compound & system & theory & remark & common logarithm of the pseudo-unimolecular rate constant in s⁻¹ at 200 °C with the co-reactant at 100 Pa & common logarithm of the pseudo-unimolecular rate constant in s⁻¹ at 300 °C with the co-reactant at 100 Pa & common logarithm of the pseudo-unimolecular rate constant in s⁻¹ at 400 °C with the co-reactant at 100 Pa \\
\hline
the gas-phase reaction Co(iPr-amd)2 + HF → CoF(iPr-amd) + HiPr-amd & iPr-amd: N,N'-diisopropylacetamidinato & transition-state theory on ωB97M(2)//PBE0-D3(BJ) & not checked against measurements; the saddle lies below the separated products; the reactants first form a complex; the barrier from the reactants' complex may be much higher & 5.8 & 5.1 & 4.6 \\